When a surface Ru atom (bonded to 9 Ru, and to As of the adsorbate; 1.2 Å below the adsorbate-free surface's top heavy atom) beside intact adsorbed AsH3 on Ru(0001), with a quarter layer of O in hcp hollows (2×2) (coverage 0.99 per nm²) is calculated with RPBE ΔSCF on r2SCAN+rVV10 geometries (remark: its lab check passed, but had no case like this; at best metastable, as a reacted form is lower), the Ru 3d5/2 core-level binding energy relative to EF (calibrated against one experimental peak) is 279.66 eV and the ΔBE(Ru 3d5/2) vs. the substrate peak is -0.34 eV.